Computed values

With PBE+D3(BJ), we obtain for CrVS4 (P-6m2) (+6.75% shear strain between [11-20] and [0001]) a density of states within about 0.2 eV of the Fermi level of 0.369 states/eV per atom, a spin polarisation near the Fermi level of -22.63 %, a largest spin moment on one atom of 0.552 μB, an energy relative to the unstrained cell of 3.358 meV/atom and a shear stress of 0.784 GPa.
Calculations on a two-dimensional structure of RhFeO4 (lattice fixed to that of FeCoO4) with GGA-PBEsol yield a density of states within about 0.2 eV of the Fermi level of 0.652 states/eV per atom, a spin polarisation near the Fermi level of -55.76 % and a largest spin moment on one atom of 1.941 μB.
With r2SCAN+rVV10, we obtain for rock-salt YS (Fm-3m) a density of states within about 0.2 eV of the Fermi level of 0.431 states/eV per atom and a mean Fermi velocity of 9.235 10⁵ m/s.
With GGA-PBEsol, we obtain for SnPbBa2O6 (P4/mmm) (biaxially strained by -1% in the (001) plane) (remark: doubtful) a density of states within about 0.2 eV of the Fermi level of 0.037 states/eV per atom.
With GGA-PBE, we obtain for TiWO4 (Cmmm) a density of states within about 0.2 eV of the Fermi level of 0.631 states/eV per atom.
Calculations on GaIn2BaNaP4 (P-42m) with GGA-PBE (remark: doubtful) yield a density of states within about 0.2 eV of the Fermi level of 0.050 states/eV per atom.
With GGA-PBE, we obtain for antifluorite SnMg2 (P = 1 GPa) a density of states within about 0.2 eV of the Fermi level of 0.074 states/eV per atom.
Calculations on NbSeF2 (P4/mmm) (on the lattice of NbSF2) with GGA-PBE yield a density of states within about 0.2 eV of the Fermi level of 0.508 states/eV per atom and a mean Fermi velocity of 4.824 10⁵ m/s.
With GGA-PBEsol, we obtain for FeMnBi2O6 (R3) (biaxially strained by -3% in the (0001) plane) a density of states within about 0.2 eV of the Fermi level of 0.352 states/eV per atom, a spin polarisation near the Fermi level of -98.94 %, a largest spin moment on one atom of 3.449 μB and a mean in-plane stress, positive in tension of -8.450 GPa.
With LDA (VWN), we obtain for Bi2Pd3S2 (R-3m) (shear strain of +3.6% between the [0001] and [1-100] directions) a density of states within about 0.2 eV of the Fermi level of 0.452 states/eV per atom.
Calculations on V4Zn5 (I4/mmm) (+0.8% biaxial strain in the (001) plane) with DFT-LDA yield a density of states within about 0.2 eV of the Fermi level of 0.626 states/eV per atom, an energy relative to the unstrained cell of 0.552 meV/atom and a mean in-plane stress, positive in tension of 1.343 GPa.
Calculations on Cu3Co5 (P-6m2) (biaxially strained by +1.2% in the (0001) plane) with AM05 yield a density of states within about 0.2 eV of the Fermi level of 0.856 states/eV per atom, a spin polarisation near the Fermi level of -61.11 % and a largest spin moment on one atom of 1.674 μB.
Calculations on Cu5Ag2Co (P3m1) with GGA-PBE yield a density of states within about 0.2 eV of the Fermi level of 0.491 states/eV per atom, a spin polarisation near the Fermi level of -37.18 % and a largest spin moment on one atom of 1.734 μB.
With r²SCAN, we obtain for HfFe2CaO6 (R32) (P = 6 GPa) a density of states within about 0.2 eV of the Fermi level of 0.211 states/eV per atom, a spin polarisation near the Fermi level of -37.01 % and a largest spin moment on one atom of 2.750 μB.
With r²SCAN, we obtain for Cr3Si-type Nb3Si (P = 2 GPa) a density of states within about 0.2 eV of the Fermi level of 1.244 states/eV per atom.
With GGA-PBEsol, we obtain for NiRuNbSi2 (I-4m2) a density of states within about 0.2 eV of the Fermi level of 0.567 states/eV per atom.